Calculations on a 2D slab of NbSSe in P-3m1 (2-layer stack) with PBE yield an average DOS within approximately ±0.2 eV of the Fermi level of 0.869 states/eV per atom.